| Compound | Symmetry | Case | Method | Remark | Result |
|---|---|---|---|---|---|
| MgAgAs-type TiPtGe | - | +1.5% uniaxial strain along [110] | PBEsol | - | hole mass (harmonic mean over directions) 0.646 m_e; energy relative to the unstrained cell 2.206 meV/atom; uniaxial stress, positive in tension 2.763 GPa |
| Ba2IrN6 | Fm-3m | - | SCAN | doubtful: it includes the strain energy of another functional's geometry | energy of formation 1.09 eV/atom |
| Y2Ag2Ga3 | C2/m, no. 12 | - | HSE06 | - | volume 20.4 Å³/atom |
| HfZn3Ga3 | R-3m, no. 166 | -1% biaxial strain in the (0001) plane | PET-MAD-S 1.6 (machine-learned potential) | - | volume 17.6 Å³/atom |